First-principles data

Q: What does LAK with a full core hole on r2SCAN geometries give for an O atom (neighbours Ga at 1.85 Å (which has 4 O), Zn at 1.91 Å (3 O), Zn at 2.06 Å (4 O), Zn at 2.08 Å (3 O); 3.04 Å from the defect) at an O vacancy (charge 0; the missing O was bonded to 1 Ga and 3 Zn; nearest metals Ga at 1.6 Å, Zn at 1.7 Å, Zn at 2.5 Å, Zn at 2.6 Å and Zn at 3.7 Å) in amorphous InGaZnO4 of low density (5.24 g/cm³) (1 eV broadening, energy scale calibrated to ZnO's measured peak) (remark: such values missed their lab check; a learned potential made the glass)?
A: The O K-edge absorption onset at a cross section of 0.25 Mb is 532.26 eV, the centre of gravity of the oxygen K-edge X-ray absorption spectrum over 528–548 eV is 538.58 eV, the E_peak (O K-edge XAS, peak 1 of 3) is 533.3 eV, the hν at the 2nd of 3 O K-edge absorption maxima is 535.5 eV and the energy of the 3rd of 3 absorption maxima at the oxygen K edge is 543.9 eV.

Task: estimate the r2SCAN with half a core hole result for an O atom (of a hydroxyl; neighbours Zn at 2.01 Å (which has 4 O), Zn at 2.09 Å (5 O), In at 2.21 Å (6 O); H at 0.974 Å; 0.97 Å from the defect) at interstitial H (charge +1; as a hydroxyl; nearest metals Zn at 2.3 Å, Zn at 2.5 Å, Zn at 2.5 Å, In at 2.6 Å and Ga at 2.7 Å) in amorphous In-Ga-Zn oxide (In:Ga:Zn = 1:1:4) (1 eV broadening, energy scale calibrated to ZnO's measured peak) (remark: such values missed their lab check; a learned potential made the glass).
Answer: O K-edge absorption onset at a cross section of 0.25 Mb 533.72 eV, centre of gravity of the oxygen K-edge X-ray absorption spectrum over 528–548 eV 540.08 eV, E_peak (O K-edge XAS, peak 1 of 3) 537.6 eV, hν at the 2nd of 3 O K-edge absorption maxima 539.4 eV and energy of the 3rd of 3 absorption maxima at the oxygen K edge 545.0 eV

Q: What does r2SCAN with half a core hole give for an O atom (of a hydroxyl; neighbours Ga at 1.86 Å (which has 4 O), Zn at 1.91 Å (4 O); H at 1.005 Å; 1.0 Å from the defect) at interstitial H (charge +1; as a hydroxyl; nearest metals Zn at 2.4 Å, Ga at 2.5 Å, Zn at 2.6 Å, Zn at 2.8 Å and Zn at 2.9 Å) in amorphous In-Ga-Zn oxide (In:Ga:Zn = 1:3:6) (1 eV broadening, energy scale calibrated to ZnO's measured peak) (remark: such values missed their lab check; a learned potential made the glass)?
A: The O K-edge absorption onset at a cross section of 0.25 Mb is 534.08 eV, the centre of gravity of the oxygen K-edge X-ray absorption spectrum over 528–548 eV is 540.66 eV, the E_peak (O K-edge XAS, peak 1 of 2) is 541.2 eV and the hν at the 2nd of 2 O K-edge absorption maxima is 546.5 eV.

Task: estimate the r2SCAN with half a core hole result for an O atom (of a hydroxyl; neighbours Zn at 2.01 Å (which has 4 O), In at 2.17 Å (5 O), Zn at 2.32 Å (5 O); H at 0.990 Å; 0.99 Å from the defect) at interstitial H (charge +1; as a hydroxyl; nearest metals Zn at 2.4 Å, Zn at 2.4 Å, In at 2.5 Å, Zn at 2.8 Å and In at 2.9 Å) in amorphous indium gallium zinc oxide with an atomic ratio of In:Ga:Zn = 5:1:6 (broadening of 1 eV, energy axis shifted so the ZnO peak matches experiment) (remark: such values missed their lab check; a learned potential made the glass).
Answer: O K-edge absorption onset at a cross section of 0.25 Mb 533.12 eV, centre of gravity of the oxygen K-edge X-ray absorption spectrum over 528–548 eV 539.96 eV, E_peak (O K-edge XAS, peak 1 of 2) 537.7 eV and hν at the 2nd of 2 O K-edge absorption maxima 540.7 eV